{"formula": "monoclinic PtZrSSe3", "sg": "Pm", "xc": "r2SCAN+D3(BJ)", "lowest zone-center optical phonon frequency (negative if imaginary) [1/cm]": 80.32}
{"formula": "monoclinic BiHg3ClI2", "sg": "Pm", "xc": "DFT (r2SCAN)", "remark": "doubtful", "lowest zone-center optical phonon frequency (negative if imaginary) [1/cm]": -37.08}
{"formula": "Cd3ZnSe4", "sg": "Amm2", "xc": "DFT (PBEsol)", "lowest zone-center optical phonon frequency (negative if imaginary) [1/cm]": 32.78}
{"formula": "TiN", "case": "+2% biaxial strain in the (111) plane", "xc": "DFT (LDA)", "lowest zone-center optical phonon frequency (negative if imaginary) [1/cm]": 518.7}
{"formula": "Rb2SrCdAs2", "sg": "P-4m2", "xc": "DFT (PBEsol)", "lowest zone-center optical phonon frequency (negative if imaginary) [1/cm]": 56.60}
{"formula": "orthorhombic Bi4YLa3", "sg": "Cmmm", "case": "+4.5% shear strain between [100] and [001]", "xc": "hybrid DFT (HSE06)", "lowest zone-center optical phonon frequency (negative if imaginary) [1/cm]": 45.41}
{"formula": "CdSbP", "sg": "C2", "xc": "PET-MAD-S 1.6 (machine-learned potential)", "lowest zone-center optical phonon frequency (negative if imaginary) [1/cm]": 47.83, "average κL at room temperature [W m-1 K-1]": 2.675, "Tr(κL)/3 at room temperature with zero isotopic mass variance [W m-1 K-1]": 2.696}
{"formula": "monoclinic Au2Rb5CsBr4", "sg": "C2/m", "case": "-0.5% biaxial strain in the (001) plane", "xc": "r2SCAN+D4", "lowest zone-center optical phonon frequency (negative if imaginary) [1/cm]": 32.91, "mean clamped-ion dielectric constant": 2.814, "isotropically averaged refractive index n(λ → ∞)": 1.677}
{"formula": "tetragonal Al2PtRh", "sg": "P4/mmm", "xc": "hybrid DFT (HSE06)", "lowest zone-center optical phonon frequency (negative if imaginary) [1/cm]": 98.49}
{"formula": "orthorhombic In2SSe2", "sg": "Imm2", "xc": "PET-MAD-S 1.6+D3(BJ) (machine-learned potential)", "lowest zone-center optical phonon frequency (negative if imaginary) [1/cm]": 57.80}
{"formula": "Cd2MnI5Cl", "sg": "Cm", "case": "+3% uniaxial strain along [100]", "xc": "r2SCAN+rVV10", "lowest zone-center optical phonon frequency (negative if imaginary) [1/cm]": 37.30}
{"formula": "cubic OsTaLiGe", "sg": "F-43m", "xc": "WC", "lowest zone-center optical phonon frequency (negative if imaginary) [1/cm]": 171.6}
{"formula": "Li2TlPO4", "sg": "I-42m", "xc": "SevenNet-l3i5+D3(BJ) (machine-learned potential)", "lowest zone-center optical phonon frequency (negative if imaginary) [1/cm]": 72.44}
{"formula": "trigonal TiSn4S4Se6", "sg": "P3m1", "case": "+0.75% biaxial strain in the (0001) plane", "xc": "r2SCAN+D3(BJ)", "lowest zone-center optical phonon frequency (negative if imaginary) [1/cm]": 13.15}
{"formula": "triclinic VKOBr3Cl", "sg": "P1", "xc": "r2SCAN+rVV10", "lowest zone-center optical phonon frequency (negative if imaginary) [1/cm]": 66.37}
{"formula": "tetragonal FeLaGe3", "sg": "I4mm", "case": "-2.25% biaxial strain in the (001) plane, other dimensions held", "xc": "DFT (PBEsol)", "lowest zone-center optical phonon frequency (negative if imaginary) [1/cm]": 115.2}